Calculated properties

SrCsAsS₄ (space group P2₁/m, no. 11) was studied in r2SCAN+rVV10, where its energy of formation equals -1.24 eV per atom.